{"compound": "Co4 Ge1 Si3", "space_group": "No. 146", "system": "neutral vacant Co site (VCo) (next to 6 Co, 1 Ge and 6 Si), supercell size: 32 atoms, reference: pure elements", "method": "GGA-PBE", "formation energy E_f [eV]": 1.33}
{"compound": "scheelite-type PbMoO4", "system": "neutral Mo self-interstitial (Mo_i), supercell size: 24 atoms, reference: pure elements", "method": "r²SCAN", "formation energy E_f [eV]": 2.31}